{"formula": "SiGe2N4", "sg": "Fd-3m", "xc": "LDA", "calculated band gap [eV]": 1.58}
{"formula": "tetragonal γ-LiAlO2", "case": "neutral interstitial aluminum (Al(i)), 32-atom cell, chemical potentials of the pure elements", "xc": "MACE-MPA-0 (machine-learned potential)", "formation energy [eV]": 4.93}
{"formula": "Heusler Ni2MnSb", "case": "lithium dopant on a nickel site (Li(Ni)), x_Li = 12.5%", "xc": "PBE", "density of states within about 0.4 eV of the Fermi level [states/eV per atom]": 0.531, "spin polarisation near the Fermi level [%]": -8.30, "net spin moment of the cell [μB]": 16.3, "largest spin moment on one atom [μB]": 3.637}
{"formula": "rhombohedral Sb", "sg": "R-3m, rhombohedral", "case": "(0001)-oriented surface, 14.7 Å thick film", "xc": "LDA", "surface energy [J/m2]": 0.36}
{"formula": "Ba2S3", "sg": "I41md", "case": "(110) surface, 4.2 Å film", "xc": "HSE06", "calculated band gap [eV]": 2.77}
{"formula": "NbB (niobium boride)", "case": "thin film exposing the (001) face, thickness ≈ 8 Å, Ta substituted for the outermost Nb", "xc": "PBE", "calculated band gap [eV]": 0.00}
{"formula": "ordered Sn0.5Ge0.25Si0.25", "sg": "P3m1, trigonal", "case": "neutral germanium antisite on the silicon site (Ge(Si)) (next to 1 Ge and 3 Sn), supercell of 32 atoms", "xc": "LAK", "density of states within about 0.4 eV of the Fermi level [states/eV per atom]": 0.085}
{"formula": "Na4AuCuP2", "sg": "C2/m", "case": "neutral Au-on-P antisite, 32-atom cell", "xc": "PBE+D3(BJ)", "calculated gap between filled and empty levels [eV]": 0.000}